Calculated properties

Mo(C6H6)(CO)(ads) → Mo(CO)(ads) + C6H6(ads) on Mo(110) | r2SCAN+rVV10//rev-vdW-DF2 (remark: this method puts whole depositions too far uphill; close to its periodic image, so may depend on the cell's size) | ΔE_rxn (species adsorbed separately): 0.50 eV
a 5-atom Pd cluster on bare TiN(100), lowest form found, unreacted with the surface | DFT-PBEsol (remark: the same calculation in r2SCAN+rVV10 missed its lab check) | energy released per atom when isolated adatoms aggregate into the cluster (positive if exothermic): 0.81 eV | detachment energy of one atom to an isolated adatom: 1.27 eV | formation energy per metal atom (reference: bulk metal): 0.82 eV | per-atom atomisation energy of the adsorbed cluster into gas-phase atoms, leaving the clean slab: 3.63 eV | dissociation energy into adsorbed 3-atom and 2-atom clusters: 1.80 eV
wurtzite aluminum nitride in P63mc, hexagonal, point defect Ge(Al), net charge -1 e | DFT-r2SCAN | Ge displacement from the ideal lattice site: 0.08 Å
amorphous Si2N2O substrate exposing 1.7 NH2, 3.4 OH and 3.4 NH sites per square nanometer, reaction O-H* + SiMe3(NMe2) → O-SiMe3* + HNMe2 (SiMe3(NMe2) = (dimethylamino)trimethylsilane), 1.18 nm² of surface per supercell | ωB97M-V//r2SCAN+rVV10 (remark: r2SCAN+rVV10 missed its lab check on barriers; its edge-sharing tetrahedra may be unusually reactive; one patch of a glass that a learned potential made; the slab has a lower form) | activation energy E_a referenced to the adsorbed state: 0.52 eV | transition-state energy relative to the separated reactants: -0.31 eV
the reactant complex of the gas-phase oxidative addition CoCp(CO) + H2O → CoHCp(OH)(CO), triplet | ωB97M-V//ωB97X-D3(BJ) (remark: not checked against measurements) | H − H(separated reactants) at 298 K: -31.7 kJ/mol
wurtzite Al0.67Sc0.33N with Hf on 4.17% of the cation sites and C on 4.17% of the anion sites, stress-free, one quasi-random Al30Sc16Hf2C2N46 cell | DFT (LDA) (remark: the same calculation in r2SCAN+rVV10 missed its lab check) | thickness-extensional coupling factor squared, k_t²: 30.4 %
a Si dangling bond (backed by two N and one O) near the interface of Si4O5N2 on Si(001), 1.9 Å into the amorphous Si4O5N2 from interface 1, total charge 0, reaction: Si-H + H2O → Si-OH + H2 | RPBE (remark: one path at one site in one model; not checked against measurements) | initial-state energy relative to the isolated neutral passivated site and gas-phase H2O: -0.01 eV | transition state (TS) energy with the non-interacting neutral passivated defect and H2O gas molecule as the reference: 1.94 eV | energy of the final state with respect to the neutral passivated site alone and a free H2O molecule: -0.41 eV
4H-silicon carbide, Cu(i) migration, path: the lowest for long-range travel, charge +1 | DFT-r2SCAN (remark: a rival form or path lies close; not checked against measurements) | diffusion barrier at -1.5% volume change under isotropic (hydrostatic) strain: 1.739 eV | diffusion barrier at +1.5% volume change under isotropic (hydrostatic) strain: 1.657 eV | diffusion barrier at -2% equibiaxial strain in the (001) plane: 1.726 eV | diffusion barrier at +2% equibiaxial strain in the (001) plane: 1.648 eV | minimum hopping barrier among orientations at ε = -1% under uniaxial stress σ ∥ [100]: 1.681 eV | minimum hopping barrier among orientations at ε = +1% under uniaxial stress σ ∥ [100]: 1.649 eV
β-phase Ga2O3 (C2/m) at a doping level of 1.6×10²¹ cm⁻³ (Ti substituting for 4.17% of the Ga atoms), ordered neutral dopants, site CN = 6 (O neighbors), undoped-host lattice (r2SCAN), site sym. m, w/o SOC | HSE06 on r2SCAN geometries (remark: not checked against measurements) | ΔE_V on doping (host-core aligned): -0.008 eV | spectral weight retained by the valence band edge: 99 % | percentage contribution of titanium to the valence band maximum (VBM): 0.1 % | VBM spin splitting (minority − majority): -0.003 eV | doping-induced conduction band edge shift (aligned at the host cores): 0.131 eV | conduction-band-edge spectral weight after doping: 97 %
dissociation of adsorbed CH into adsorbed C and H atoms on the Co/Si-terminated CoSi2(110) surface | r2SCAN+rVV10//rev-vdW-DF2 (remark: not checked against measurements) | ΔE_rxn (species adsorbed separately): 0.86 eV
dissociation step *H2 → 2 *H on the (110) facet of NiAl terminated by both Al and Ni | optB88-vdW//rev-vdW-DF2 (remark: the same calculation in rev-vdW-DF2 missed its lab check; DFT didn't follow the whole path) | intrinsic activation energy of the surface step, from the adsorbed reactant: 0.33 eV | saddle-point energy with respect to the gaseous reactant: 0.28 eV
clean Ru(0001) surface, reaction AlEt3 → AlEt2* + Et* (AlEt3 = triethylaluminium) at a full inhibitor layer of (dimethylamino)trimethylsilane (bound by SiMe3(NMe2) → SiC5H14N* + ½ H2; 1.9 per nm²), less one molecule per cell,, 1.57 nm² supercell, gas pressure 10 Pa | transition-state theory on r2SCAN+rVV10 (remark: not checked against measurements; with estimated vibrations) | Arrhenius activation energy at 250 °C, relative to the adsorbed state: 0.16 eV | log10 of the frequency factor for reaction of the adsorbed molecule in s⁻¹ at 250 °C: 13.0 | log10(k/s⁻¹) from the adsorbed state at 250 °C: 11.5 | log10 of the one-way (forward) rate per site in s⁻¹ at 250 °C, with no reverse reaction: 4.3
diamond-cubic germanium, B(Ge)–V(Ge) center, at the measured lattice, charge 0, spin 1/2, about Cs symmetry, nucleus: Ge with 4 Ge at 2.45 to 2.46 Å, 6.26 Å from the atom with the most spin, mean of 2 alike | DFT-HSE06 (remark: sensitive to the k-mesh; rough, as it's sensitive to the k-mesh; the isotropic part lacks core polarization) | ⁷³Ge hyperfine principal value A_1 (ordered by increasing magnitude): -6.83 MHz | ⁷³Ge A-tensor principal component (second largest in magnitude): -7.04 MHz | ⁷³Ge principal hyperfine coupling constant (largest in magnitude): -9.84 MHz
monoclinic hafnium oxide, point defect Os(Hf), net magnetization 0 μB (q = -2), 1 μB (q = -3) | DD-r2SCAN (remark: a lower electronic state was found; one charge is never the lowest (negative U); such values missed their lab check) | Franck-Condon photoionization energy for electron release from charge -3: 3.40 eV
a 4-atom Ti cluster on monolayer 1T-HfS2, unreacted with the surface | DFT-PBEsol (remark: the same calculation in r2SCAN+rVV10 missed its lab check) | energy of the heaped or upright form less the flat-lying form: 0.23 eV
β-Si3N4(0001) (6.0 NH2/nm², 6.0 NH/nm²), surface N atom (bonded to H and Si, and to Si of the adsorbate; accepting an H bond from N, donating an H bond to N; level with the adsorbate-free surface's top heavy atom) beside the adsorbed product of the step N-H* + Si(nPr)(OMe)3 → N-Si(nPr)(OMe)2* + MeOH, coverage = 0.67/nm2 | r2SCAN on r2SCAN+rVV10 geometries (remark: the product may have lower forms) | Bader charge on N in the ground state: -2.02 e | Bader charge of N with the core hole (hole charge included): -1.59 e
c-silicon, point defect Nb(Si), net magnetization 0 μB (q = +1), 1 μB (q = 0) | DD-r2SCAN | mass-weighted lattice relaxation ΔQ between the +1 and 0 charge states: 9.42 amu^½ Å | largest atomic displacement between the +1 and 0 charge states: 0.85 Å
unimolecular decomposition of isolated Se(SiH3)⁺ to SiH3 and Se⁺ | ωB97M-V//ωB97X-D3(BJ) (remark: not checked against measurements) | dissociation energy at 0 K: 3.81 eV
6-atom iridium cluster supported on the bare (10-10) surface of wurtzite ZnO, lowest-energy isomer identified, without surface reaction | rev-vdW-DF2 (remark: the same calculation in r2SCAN+rVV10 missed its lab check; a larger cell may hold a lower, longer shape; rests on an intact structure that is metastable against reacting with the surface; the flat form isn't level) | energy released per atom when isolated adatoms aggregate into the cluster (positive if exothermic): 2.51 eV | detachment energy of one atom to an isolated adatom: 3.27 eV | formation energy per metal atom (reference: bulk metal): 2.33 eV | per-atom atomisation energy of the adsorbed cluster into gas-phase atoms, leaving the clean slab: 5.38 eV | dissociation energy into adsorbed 4-atom and 2-atom clusters: 3.82 eV | dissociation energy into adsorbed 3-atom and 3-atom clusters: 3.87 eV
tetragonal MoSi2 (molybdenum disilicide) in I4/mmm, tetragonal, Al dissolved, rich limits from the elemental reference phases or the onset of spontaneous vacancy formation, neglecting secondary compound phases | PBEsol on r2SCAN geometries (remark: not checked against measurements; may not be converged with the cell's size; this route is in doubt) | equilibrium E_a for interstitial diffusion from the ground-state site, Mo-rich: 6.68 eV | equilibrium E_a for interstitial diffusion from the ground-state site, Si-rich: 5.78 eV
isolated neutral V–I atom pair, ΔE = E_pair − ΣE_atom, lowest electronic state identified | scalar-relativistic MP2 (remark: not checked against measurements; less sure, as one determinant describes the pair poorly) | pair potential V(r) at r = 2.2 Å: -2.101 eV
first transition state in the aqueous cleavage of the Si-C bond of Si(OH)3-CH2OH (a cluster model of a low-k film, as made or after a plasma) by HF, 3 further explicit waters, etchant at 1 mol/L, associative path; at this point: Si-F forms and 3 H transfers | B3LYP-D4/C-PCM | Si–C(leaving group) distance: 1.896 Å | imag. freq. (abs. value): 266 cm-1 | length of the forming Si–F bond: 1.959 Å | angle between the incoming and leaving groups at the reaction center: 87 degrees
H transfer to the surface, BH2OC(CF3)(CHC(CF3)(O))* → BHOC(CF3)(CHC(CF3)(O))* + H*, on Ir(111) | rev-vdW-DF2 (remark: the saddle has no imaginary mode on a rigid slab; the barrier may be too low, as DFT didn't follow the whole path; the barrier may be far too high, as the path may not begin at the reactant's lowest pose) | TS B···H distance (bond cleavage): 1.61 Å | q_ads(TS), net Bader charge: -0.84 e | ZPE correction to the forward barrier: -0.04 eV
gaseous Nb(NtBu)Br3, name: tribromo(tert-butylimido)niobium | ωB97X-D3(BJ) | r(Nb-N): 1.705 Å | Nb(center)–Br(ligand) distance: 2.433 Å | bond angle ∠(Br–Nb–Br): 113 degrees | angle between the Nb–Br and Nb–N bonds: 105 degrees